crystal  symmetry  theory  volume [Å³ per atom]
Mg<sub>2</sub>GeSiN<sub>4</sub>  #4  LDA  11.0